Calculated properties

crystal & symmetry & case & method & remark & result \\
\hline
α-quartz-type GaAsO$_{4}$ & - & $\mathrm{Si_{As}}$, at the defect's most favorable μ limit & r²SCAN with HSE06 band edges & further charges may be stable & formation energy (E$_{F}$ = E$_{g}$/2) 1.68 eV \\
VMn$_{2}$F$_{6}$ & P4$_{2}$/mnm & $\mathrm{Vac_{F}}$ (q = 0), 4f site (0.3, 0.3, 0), under F-rich conditions & r²SCAN+U & - & E$_{form}$ 6.01 eV \\
CoMg$_{13}$(110) surface & C2/m & top layer Mg, then Mg, Mg and 2 Mg & r2SCAN meta-GGA & - & work function Φ 3.74 eV \\
In$_{4}$As$_{3}$P & Pmm2 & $\mathrm{O_{As}}$, 2g site at (0, 0.25, 0.75), under growth conditions most favorable to the defect & r²SCAN+rVV10 with HSE06 band edges & - & defect formation energy at the valence band maximum (q = +1) 1.21 eV; defect formation energy at the valence band maximum (q = 0) 1.84 eV \\
monoclinic ZrO$_{2}$ & P2$_{1}$/c & $\mathrm{Mg_{Zr}}$–$\mathrm{Sc_{Zr}}$ pair & HSE06 hybrid DFT & - & binding energy of the complex ($\mathrm{Mg_{Zr}}$ (q = 0) + $\mathrm{Sc_{Zr}}$ (q = -1) -> ($\mathrm{Mg_{Zr}}$–$\mathrm{Sc_{Zr}}$) (q = -1), positive means attraction) 0.25 eV; binding energy of the complex ($\mathrm{Mg_{Zr}}$ (q = -2) + $\mathrm{Sc_{Zr}}$ (q = -1) -> ($\mathrm{Mg_{Zr}}$–$\mathrm{Sc_{Zr}}$) (q = -3), positive means attraction) -0.30 eV \\
Sn$_{2}$Ru(100) surface & I4/mcm & top layer Sn, then Ru & r2SCAN meta-GGA & - & Sn surface-atom displacement along the outward normal, referenced to the slab center 0.05 Å \\
hexagonal BN & - & $\mathrm{Be_{B}}$–$\mathrm{N_{B}}$ pair & r2SCAN meta-GGA & - & (+/0) defect level above the top of the valence band 1.12 eV; acceptor ionization energy (0/-) 2.71 eV \\
Ba$_{4}$MgC$_{4}$N$_{8}$F$_{2}$(001) surface & P2$_{1}$/c & top layer BaN$_{2}$, then C, from the bulk band edges & HSE06 hybrid DFT & - & VBM depth below vacuum 4.94 eV \\
CaO$_{2}$(001) surface & I4/mmm & top layer O, then Ca, from the bulk band edges & HSE06 hybrid DFT & - & CBM depth below vacuum 1.47 eV \\
SrPdIn2 & Cmcm & (100) surface, ending in SrPdIn2 over SrPdIn2 & r2SCAN meta-GGA & - & half the trace of the surface stress tensor (tensile positive) 0.9 N/m \\
sillimanite (Al$_{2}$SiO$_{5}$) & Pnma & (001) surface, top layer AlSiO$_{2}$, then 2 O, from the bulk band edges & HSE06 hybrid DFT & - & VBM depth below vacuum 9.71 eV \\
IrSbTe & P2$_{1}$3 & $\mathrm{V_{Sb}}$ & DD-RSH-CAM & further charges may be stable & (+/0) defect level above the top of the valence band 0.44 eV; donor ionization energy (+/0) 0.60 eV \\
rock-salt CaS & Fm-3m & interstitial S & r²SCAN with HSE06 band edges & - & (+/0) defect level above the top of the valence band 0.47 eV; donor ionization energy (+/0) 2.95 eV \\
Bi$_{4}$Y$_{5}$Se(110) surface & I4/m & top layer YBi, then Bi & r²SCAN+rVV10 & - & work function Φ 3.76 eV \\
GaMgAgF$_{6}$ & P$\bar{3}$1c & $\mathrm{H_{i}}$ & HSE06 hybrid DFT & - & (+/-) defect level above the top of the valence band 3.35 eV; (+/-) defect level below the bottom of the conduction band 1.21 eV \\
Se & C2/m & - & r²SCAN+rVV10 & - & monolayer thickness excluding van der Waals radii 1.76 Å; basal spacing of the crystal 4.06 Å; d$_{min}$ (interlayer, atom to atom) 3.52 Å \\
PtAs$_{2}$ & Pa$\bar{3}$ & $\mathrm{S_{As}}$, at the defect's most favorable μ limit & r²SCAN with HSE06 band edges & further charges may be stable & defect formation energy at the valence band maximum (q = +1) -0.28 eV; defect formation energy at the valence band maximum (q = 0) 0.33 eV \\
AlGa$_{3}$Co$_{4}$(001) surface & P4/mmm & top layer a half-occupied layer of Ga, then Co, Ga, Co and Al & r2SCAN meta-GGA & - & half the trace of the surface stress tensor (tensile positive) 2.1 N/m \\
ZnMgSe$_{2}$ & Pmc2$_{1}$ & $\mathrm{F_{Se}}$, Wyckoff position 2b at (0.5, 0.34, 0.87), most favourable chemical potential limit for the defect & r²SCAN+rVV10 with HSE06 band edges & - & formation energy (E$_{F}$ = E$_{g}$/2) 1.20 eV \\
sederholmite (NiSe) & - & (0001) surface, top layer a half-occupied layer of Se, then Ni, from the bulk band edges & r2SCAN meta-GGA & - & VBM depth below vacuum 5.49 eV \\
Fe$_{3}$Zr$_{2}$Si & P6$_{3}$/mmc & dilute Se dopant & r2SCAN meta-GGA & it replaces Si & dissolution energy at saturation 1.68 eV; misfit volume ΔV 4.5 Å³ per solute atom \\
Li7NbO6 & R3 & interstitial Li, in the growth that favours it most & r²SCAN with HSE06 band edges & further charges may be stable; The perfect crystal gains by a distortion that a defect or a carrier set off in another calculation, so it is probably unstable at 0 K, and these numbers are for the undistorted form & defect formation energy at the valence band maximum (q = +1) -4.06 eV; defect formation energy at the valence band maximum (q = 0) -0.03 eV \\
Al$_{2}$Ba$_{2}$S$_{5}$(100) surface & C2/c & top layer S, then S and Ba, from the bulk band edges & HSE06 hybrid DFT & - & CBM depth below vacuum 2.36 eV \\
aragonite-type PbCO$_{3}$ & - & $\mathrm{N_{O}}$, Wyckoff 4c, x = 0.1, y = 0.25, z = 0.59 & r²SCAN with HSE06 band edges & - & (+/0) defect level above the top of the valence band 0.70 eV; donor ionization energy (+/0) 3.92 eV; acceptor ionization energy (0/-) 1.80 eV; (0/-) defect level below the bottom of the conduction band 2.83 eV \\
In$_{2}$Ag$_{4}$Ca$_{3}$(20$\bar{1}$) surface & C2/m & top layer CaAg, then Ag & r2SCAN meta-GGA & - & Ca surface-atom displacement along the outward normal, referenced to the slab center -0.23 Å; Ag surface-atom displacement along the outward normal, referenced to the slab center -0.50 Å \\
Pb$_{3}$O$_{3}$H$_{2}$I$_{2}$(001) surface & C2/m & top layer I, then Pb & r2SCAN meta-GGA & - & E$_{surf}$ 0.13 J/m2 \\
ZrHfS$_{4}$ & C2/m & - & r²SCAN+rVV10 & - & exfoliation energy 16.0 meV/Å²; exfoliation energy 62 meV atom⁻¹; exfoliation energy E$_{exf}$ referenced to a more stable stacking sequence 17.9 meV/Å² \\
PtMg$_{2}$Y(010) surface & Cmcm & top layer Y, then 2 Mg & r2SCAN meta-GGA & - & half the trace of the surface stress tensor (tensile positive) 0.9 N/m \\
MgCaSi & Pnma & $\mathrm{Co_{Mg}}$ & r²SCAN with HSE06 band edges & - & acceptor ionization energy (0/-) 0.10 eV; (0/-) defect level below the bottom of the conduction band 0.19 eV \\
MoLiRbO$_{4}$ & Cc & $\mathrm{Mg_{Li}}$ & r²SCAN with HSE06 band edges & further charges may be stable & (+/0) defect level above the top of the valence band 5.22 eV; donor ionization energy (+/0) 0.92 eV \\
ZnSe$_{2}$O$_{5}$ & Pbcn & $\mathrm{Al_{Zn}}$ & r²SCAN with HSE06 band edges & - & spectral width of the emission at room temperature (h⁺ capture, initial q = 0) 0.79 eV \\
rutile TiO$_{2}$ & P4$_{2}$/mnm & $\mathrm{Hf_{i}}$ diffusion, charge state +4 & r2SCAN meta-GGA & In r2SCAN a form with the displaced host atom further from the guest, or the host further rearranged, lies up to 0.6 eV below the lowest compact form & migration barrier along [0 0 1] 1.37 eV; three-dimensional diffusion barrier (upper limit) 1.41 eV \\